We ran PBEsol on HSE06 geometries on a carbon–aluminum defect pair (C_i–Al_Si) in diamond cubic Si (charge 0, spin 1/2, about C2v symmetry, nucleus: Si with 3 Si at 2.33 to 2.34 Å and 1 Al at 2.35 Å, 3.51 Å from the atom with the most spin, mean of 2 alike) and found that its ∫(ρ↑ − ρ↓) dV over the atom's Voronoi cell is 0.030 electrons.
When a vacancy of Si next to interstitial O in 4H-SiC (P63mc) (4H polytype, charge -1, spin 1/2, on the hexagonal site of Si, about Cs symmetry, nucleus: Si with 4 C at 1.84 to 1.90 Å, 1.84 Å from the atom with the most spin) is calculated with r2SCAN on HSE06 geometries, the ∫(ρ↑ − ρ↓) dV over the atom's Voronoi cell is 0.002 electrons.
We ran r2SCAN on HSE06 geometries on a zinc atom occupying a silicon lattice site (Zn_Si) in beta-Si3N4 (charge -1, spin 1/2, about Cs symmetry, nucleus: Si with 4 N at 1.73 to 1.74 Å, 3.34 Å from the atom with the most spin, mean of 2 alike) and found that its ∫(ρ↑ − ρ↓) dV over the atom's Voronoi cell is 0.000 electrons.
When Cu on Si's site in α-quartz SiO2 (P3221) (charge +1, spin 2, about C2 symmetry, nucleus: Si with 4 O at 1.59 to 1.69 Å, 3.36 Å from the atom with the most spin, mean of 2 alike) is calculated with hybrid DFT (HSE06) (remark: a lower, rearranged state exists), the ∫(ρ↑ − ρ↓) dV over the atom's Voronoi cell is -0.009 electrons, the l = 0 projected spin population in the atom's PAW sphere is -0.004 electrons, the atomic p spin population ρp (PAW sphere) is -0.010 electrons and the Nd↑ − Nd↓ in the atom's PAW sphere is -0.001 electrons.
We ran DD-PBE0 on HSE06 geometries on a vacancy of Ga in zinc-blende GaP (F-43m) (charge -2, spin 1/2, about C3v symmetry, nucleus: Ga with 4 P at 2.33 to 2.40 Å, 5.8 Å from the atom with the most spin, mean of 3 alike) and found that its ∫(ρ↑ − ρ↓) dV over the atom's Voronoi cell is 0.011 electrons.
When a vacancy–boron defect pair (V_Si–B_Ge) in zinc-blende Si0.5Ge0.5 (an ordered alloy, charge 0, spin 1/2, about Cs symmetry, nucleus: Ge with 3 Si at 2.39 to 2.40 Å, with the most spin) is calculated with r2SCAN on HSE06 geometries, the ∫(ρ↑ − ρ↓) dV over the atom's Voronoi cell is 0.418 electrons.
When a hydrogen–vacancy defect pair (H_i–V_As) in cubic GaAs (charge -1, spin 1/2, about C1 symmetry, nucleus: Ga with 3 As at 2.48 to 2.50 Å and 1 H at 2.56 Å, with the most spin) is calculated with hybrid DFT (HSE06) (remark: this charge is never the stable one), the ∫(ρ↑ − ρ↓) dV over the atom's Voronoi cell is 0.360 electrons, the l = 0 projected spin population in the atom's PAW sphere is 0.144 electrons, the atomic p spin population ρp (PAW sphere) is 0.171 electrons and the Nd↑ − Nd↓ in the atom's PAW sphere is -0.001 electrons.
We ran DD-PBE0 on HSE06 geometries on a phosphorus interstitial (P_i) in zinc-blende InP (charge +2, spin 1/2, about C3v symmetry, nucleus: In with 4 P at 2.55 to 2.57 Å, 5.76 Å from the atom with the most spin) (remark: this charge is never the stable one) and found that its ∫(ρ↑ − ρ↓) dV over the atom's Voronoi cell is 0.011 electrons.
We ran DD-PBE0 on HSE06 geometries on a vacancy–nitrogen defect pair (V_O–N_O) in monoclinic HfO2 (#14) (charge 0, spin 1/2, on the O site with 4 Hf at a mean 2.20 Å and the O site with 3 Hf at a mean 2.08 Å, about C1 symmetry, nucleus: Hf with 6 O at 2.03 to 2.23 Å, with the most spin) and found that its ∫(ρ↑ − ρ↓) dV over the atom's Voronoi cell is 0.286 electrons.
When a vacancy–nitrogen defect pair (V_O–N_O) in sinoite (Si2N2O) (charge +2, spin 1/2, about Cs symmetry, nucleus: Si with 1 O at 1.61 Å and 3 N at 1.70 to 1.75 Å, 4.18 Å from the atom with the most spin, mean of 2 alike) is calculated with PBEsol on HSE06 geometries, the ∫(ρ↑ − ρ↓) dV over the atom's Voronoi cell is 0.004 electrons.
When a vacancy of N in wurtzite AlN (P63mc) (charge -2, spin 1/2, about Cs symmetry, nucleus: Al with 3 N at 1.95 to 1.96 Å, 2.69 Å from the atom with the most spin, mean of 2 alike) is calculated with DD-PBE0 on HSE06 geometries, the ∫(ρ↑ − ρ↓) dV over the atom's Voronoi cell is 0.169 electrons.
When a vacancy–carbon defect pair (V_O–C_O) in baddeleyite (ZrO2) (charge -1, spin 1/2, on the O site with 4 Zr at a mean 2.21 Å and the O site with 3 Zr at a mean 2.09 Å, about C1 symmetry, nucleus: Zr with 6 O at 2.04 to 2.28 Å, with the most spin) is calculated with DD-PBE0 on HSE06 geometries, the ∫(ρ↑ − ρ↓) dV over the atom's Voronoi cell is 0.331 electrons.
When a vacancy–boron defect pair (V_Ga–B_Ga) in wurtzite GaN (charge -2, spin 1/2, about C1 symmetry, nucleus: Ga with 4 N at 1.93 to 2.00 Å, 2.0 Å from the atom with the most spin) is calculated with PBEsol on HSE06 geometries, the ∫(ρ↑ − ρ↓) dV over the atom's Voronoi cell is -0.001 electrons.